Crystal	Space group	Case	measured	Functional	Remark	Result
(112̄0)-oriented WC-type MoN surface	P6̄m2, hexagonal	5.7 Å film	MoN (phase not stated): work function = 5.33 eV (capacitor top electrode material)	PBE+rVV10L	-	electron work function 4.4 eV
tetragonal ordered HfGe₀.₅Si₀.₅O₄	I4̄m2, tetragonal	-	-	hybrid DFT (HSE06)	-	calculated largest gap near E_F 6.784 eV; calculated energy gap between occupied and unoccupied states 6.784 eV
rocksalt AlAs	Fm3̄m, cubic	-	-	WC	-	DOS(E_F) 0.399 states/eV per atom; average Fermi velocity 7.362 10⁵ m/s
(110)-oriented tetragonal FeCo₂Ni surface	P4/mmm, tetragonal	6.9 Å film	-	vdW-DF-cx	-	magnetic moment 1.7 Bohr magnetons per atom
rhombohedral ordered InSe₀.₅S₀.₅	R3m, rhombohedral	-	-	r2SCAN+D3(BJ)	-	directionally averaged hole effective mass (harmonic mean) 0.247 m_e
(001)-oriented scheelite-type YCrO₄ surface	-	5.6 Å film	-	DFT (PBEsol)	-	magnetic moment 0.2 Bohr magnetons per atom
β-NaS	P6₃/mmc, hexagonal	Sb_S, under +1% of biaxial strain in the (0001) plane, 1 in 16	-	SevenNet-l3i5 (machine-learned potential)	-	substitution energy 1.3 eV
α-SnO	-	nanosheet, 1 layer	SnO (P4/nmm): ionisation energy = 4.65 eV (film, p-type, measured in air, photoelectron spectroscopy in air)	r2SCAN+rVV10	-	ionization potential (IP) 5.8 eV
(001)-oriented B20 CrSi surface	-	9.1 Å film	-	DFT (r2SCAN)	doubtful	average DOS within approximately ±0.2 eV of the Fermi level 0.932 states/eV per atom
rhombohedral GeSb₂Se₂Te₂	R3m, rhombohedral	-	-	DFT-LDA	doubtful: the gap is so narrow that the bands may be crossed or inverted	calculated E_g 0.0 eV
orthorhombic GeSc₂SeTe₃	Imm2, orthorhombic	-	-	BLYP	-	calculated lowest direct band-gap energy E_dir 0.445 eV
ZrSnSe4	P-3m1	Ga substituting for Sn, 1 in 4	-	hybrid DFT (HSE06)	doubtful	total spin magnetic moment of the cell 0.499 Bohr magnetons; largest atomic spin magnetic moment 0.063 Bohr magnetons
(010)-oriented orthorhombic ordered PdSi₀.₅Ge₀.₅ surface	Pmc2₁, orthorhombic	6.2 Å film	-	DFT (PBEsol)	-	average DOS within approximately ±0.2 eV of the Fermi level 0.463 states/eV per atom
L10 AuCu	P4/mmm, tetragonal	Ag_Cu, 12.5% Ag	-	DFT (PBEsol)	-	cell parameter a 2.817 angstrom; c 3.649 angstrom; average bond length at the dopant site (12 nearest neighbors) 2.771 angstrom; volume change per atom 2.298 %
trigonal TiPBr	P3m1, trigonal	-	-	DFT-LDA	doubtful	electron effective mass 1.13 m_e
InGaSSe	R3m	-	-	DFT (r2SCAN)	doubtful: it includes the strain energy of another functional's geometry	heat of formation -0.7 eV atom⁻¹
tetragonal LaMn₂Ge₂	I4/mmm, tetragonal	neutral V_Ge, 25-atom cell	-	DFT (PBE)	-	mean outward NN displacement Δr around the defect -0.035 angstrom; maximum host-atom displacement 0.101 angstrom
(001)-oriented orthorhombic BaSnGe₂ surface	Cmcm, orthorhombic	10.4 Å film	-	PET-MAD-S 1.6 (machine-learned potential)	-	surface energy σ 0.3 J/m^2
monoclinic Sb₂SSeTe	Pm, monoclinic	nanosheet, 3 layers	-	PBE+D3	doubtful	EA 4.4 eV
tetragonal scheelite BiVO₄	I4₁/a, tetragonal	neutral Bi_V, 24-atom cell, from the pure elements	-	DFT (PBEsol)	doubtful	formation energy E_f 6.7 eV
tetragonal MnFe₂Ni₉	P4/mmm, tetragonal	Li_Ni (site 4 of 4), 11.1% Li	-	DFT (PBEsol)	-	cell parameter a 3.533 angstrom; c 10.29 angstrom; average bond length at the dopant site (12 nearest neighbors) 2.459 angstrom; volume change per atom 0.221 %
(110)-oriented zircon-type LuVO₄ surface	-	7.4 Å film	-	hybrid DFT (HSE06)	-	ionization potential (IP) 8.7 eV
2H-TaS₂	-	nanosheet, 1 layer	-	optB86b-vdW	-	average DOS within approximately ±0.2 eV of the Fermi level 0.754 states/eV per atom
Janus PtSSe	P3m1, trigonal	nanosheet, 2 layers	-	DFT-LDA	doubtful	ionization potential (IP) 5.9 eV